PBE+D3 predicts that Mg<sub>3</sub>PbF<sub>8</sub> (Cmmm) (remark: doubtful) has a mean electron mass of 1.07 electron masses.

SevenNet-0 (machine-learned potential) predicts that GdScFe<sub>4</sub> (F-43m) has a shear modulus (Hill average) of 30.59 GPa, a Young's modulus (Hill average) of 82.07 GPa, an elastic constant C11 of 117.7 GPa, an elastic constant C12 of 70.51 GPa, an elastic constant C44 of 36.42 GPa and a Poisson's ratio (Hill average) of 0.341.

DFT-r2SCAN gives bismuth oxide (Bi<sub>2</sub>O<sub>3</sub>) (P-3m1) a lattice constant a of 3.861 Å, a lattice constant c of 5.934 Å, a density of 10.10 g/cm³ and a mean distance to the nearest neighbour of 2.368 Å. Experimentally, Bi2O3 (α (bismite), P21/c) has a density of 9.371 g/cm³ (X-ray).

MACE-MPA-0 (machine-learned potential) gives NbCu (P-6m2) an elastic constant C11 of 150.1 GPa, an elastic constant C12 of 198.7 GPa, an elastic constant C13 of 76.66 GPa, an elastic constant C33 of 155.9 GPa and an elastic constant C44 of 20.61 GPa.